F6FrGaZn in Imma / r2SCAN+SOC / spin-splitting energy ΔE (VB): 0.00 meV / spin-splitting parameter α of the valence band: 0.00 eV Å / conduction-band spin splitting: 0.00 meV / spin-splitting parameter α of the conduction band: 0.00 eV Å
LaNa5O16W4 in I4_1/a / r2SCAN+SOC / spin-splitting energy ΔE (VB): 0.00 meV / spin-splitting parameter α of the valence band: 0.00 eV Å / conduction-band spin splitting: 0.00 meV / spin-splitting parameter α of the conduction band: 0.00 eV Å
O4Y2Zn in C2/m / r2SCAN+SOC / spin-splitting energy ΔE (VB): 0.00 meV / spin-splitting parameter α of the valence band: 0.00 eV Å / conduction-band spin splitting: 0.00 meV / spin-splitting parameter α of the conduction band: 0.00 eV Å
N2NiS2 in C2/m / r2SCAN+SOC / spin-splitting energy ΔE (VB): 0.00 meV / spin-splitting parameter α of the valence band: 0.00 eV Å / conduction-band spin splitting: 0.00 meV / spin-splitting parameter α of the conduction band: 0.00 eV Å
AlMgO4Sc in Imma / r2SCAN+SOC / spin-splitting energy ΔE (VB): 0.00 meV / spin-splitting parameter α of the valence band: 0.00 eV Å / conduction-band spin splitting: 0.00 meV / spin-splitting parameter α of the conduction band: 0.00 eV Å
CaMg2WO6 in R3 / r2SCAN+SOC / spin-splitting energy ΔE (VB): 12 meV / conduction-band spin splitting: 150 meV
Rb3In3SnO8 in R-3m / r2SCAN+SOC / spin-splitting energy ΔE (VB): 0.00 meV / spin-splitting parameter α of the valence band: 0.00 eV Å / conduction-band spin splitting: 0.00 meV / spin-splitting parameter α of the conduction band: 0.00 eV Å
K2CaMgBi2 in P-4m2 / r2SCAN+SOC / spin-splitting energy ΔE (VB): 0.00 meV / spin-splitting parameter α of the valence band: 0.07 eV Å / conduction-band spin splitting: 0.00 meV / spin-splitting parameter α of the conduction band: 0.21 eV Å
Br8Cd3Ge in R-3m / r2SCAN+SOC / spin-splitting energy ΔE (VB): 0.00 meV / spin-splitting parameter α of the valence band: 0.00 eV Å / conduction-band spin splitting: 0.00 meV / spin-splitting parameter α of the conduction band: 0.00 eV Å
La3Te6Y in P2_1/c / r2SCAN+SOC / spin-splitting energy ΔE (VB): 0.00 meV / spin-splitting parameter α of the valence band: 0.00 eV Å / conduction-band spin splitting: 0.00 meV / spin-splitting parameter α of the conduction band: 0.00 eV Å
FPtSe2 in P-1 / r2SCAN+SOC / spin-splitting energy ΔE (VB): 0.00 meV / spin-splitting parameter α of the valence band: 0.00 eV Å / conduction-band spin splitting: 0.00 meV / spin-splitting parameter α of the conduction band: 0.00 eV Å
C17H16OS in P-1 / r2SCAN+SOC / spin-splitting energy ΔE (VB): 0.00 meV / spin-splitting parameter α of the valence band: 0.00 eV Å / conduction-band spin splitting: 0.00 meV / spin-splitting parameter α of the conduction band: 0.00 eV Å